r²SCAN+rVV10 run on monoclinic Zn2V2O7(110)/β-BaO2H2(001) finished: work of separation = 1.13 J/m², shortest nearest-neighbour distance across the interface = 1.83 Å, dipole potential step across the interface = 2.08 eV
r²SCAN+rVV10 run on orthorhombic Ni2Si(001)/cubic LuNiSb(110) (remark: this method failed a lab check: work of separation) finished: work of separation = 2.90 J/m²
r²SCAN+rVV10 run on I-43d Sc4C3(110) on F-43m LiZnP(110) finished: work of separation = 1.79 J/m², shortest nearest-neighbour distance across the interface = 1.85 Å, dipole potential step across the interface = -1.06 eV
r²SCAN+rVV10 run on m-LaVO4(010)/tetragonal InGaP2(112) [zincblende (110)] finished: work of separation = 0.82 J/m², shortest nearest-neighbour distance across the interface = 2.00 Å, dipole potential step across the interface = -0.64 eV
r²SCAN+rVV10 run on C(001) (diamond structure) with a Pt(001) overlayer (remark: this method failed its lab check) finished: work of separation = 3.83 J/m², work of adhesion (lesser of the work of separation and twice the metal surface energy) = 3.83 J/m², wetting angle θ = 58 deg [observed: Pt on C (graphite): work of adhesion = 2.19 J/m² (2073 K, liquid metal, carbon-free melt, non-equilibrium contact)]
r²SCAN+rVV10 run on orthorhombic V2B3(111)/monoclinic HfTe3(001) finished: work of separation = 0.99 J/m², shortest nearest-neighbour distance across the interface = 2.26 Å, contact potential difference Φ(film) − Φ(substrate) = -0.24 eV
r²SCAN+rVV10 run on Ti-terminated Ti5Si3(10−11) (Mn5Si3 structure) with a V(110) overlayer finished: work of separation = 4.28 J/m², work of adhesion (lesser of the work of separation and twice the metal surface energy) = 4.28 J/m², wetting angle θ = 62 deg, interlayer distance at the interface = 1.64 Å
r²SCAN+rVV10 run on 2L-ZrTeS (remark: this method failed a lab check: work of separation) finished: work of separation = 0.281 J/m²
r²SCAN+rVV10 run on tetragonal CuBSe2(103)/orthorhombic RuAs2(001) finished: work of separation = 1.21 J/m², shortest nearest-neighbour distance across the interface = 2.29 Å, dipole potential step across the interface = 0.11 eV
r²SCAN+rVV10 run on monoclinic BaBiO3(111)/rhombohedral B6As(10-11) finished: work of separation = 3.32 J/m², shortest nearest-neighbour distance across the interface = 1.40 Å, dipole potential step across the interface = -1.66 eV
r²SCAN+rVV10 run on TiSi2(010) (C54 structure) with a Na(110) overlayer finished: work of separation = 1.19 J/m², work of adhesion (lesser of the work of separation and twice the metal surface energy) = 0.53 J/m², wetting angle θ = 0 deg, interlayer distance at the interface = 1.98 Å
r²SCAN+rVV10 run on I-42d CaGeN2(100) on I-43d Bi4Ge3O12(110) finished: work of separation = 2.34 J/m², shortest nearest-neighbour distance across the interface = 1.80 Å, dipole potential step across the interface = -0.40 eV